DFT results

At the MACE-MPA-0 (machine-learned potential) level, the Pd_Al defect in chalcopyrite copper aluminum selenide [I-42d] (on 1 of 10 sublattice sites) shows a ΔE_sub of 2.28 eV.

At the r²SCAN+D3(BJ) level, the Se_P defect in InGa2AlP4 [I-4] (on 1 of 16 sublattice sites) shows a ΔE_sub of 0.83 eV.